Calculated properties

| compound | symmetry | case | theory | result |
|---|---|---|---|---|
| Nb2CN | #123 | - | DFT (PBE) | density ρ 7.976 g/cc; mean nearest-neighbour distance 2.224 Å |
| ZrIr4Hg | #216 | - | DFT-LDA | density ρ 18.21 g/cc; mean nearest-neighbour distance 2.720 Å; a-axis length 7.287 Å; ⟨d_NN⟩ (Hg site, 16-fold coordination) 3.054 Å |
| ordered Ga0.5Al0.5N | #156 | P3m1 ordering, 17% unlike pairs | DFT (PBE) | density ρ 4.625 g/cc; mean nearest-neighbour distance 1.926 Å; a-axis length 3.173 Å; lattice constant c 15.41 Å |
| ScGaB2N4 | Amm2 | - | DFT (PBEsol) | density ρ 4.460 g/cc; mean nearest-neighbour distance 1.716 Å; a-axis length 2.865 Å; cell parameter along the b axis 5.654 Å; lattice constant c 8.840 Å; ⟨d_NN⟩ (Sc site, 4-fold coordination) 1.999 Å |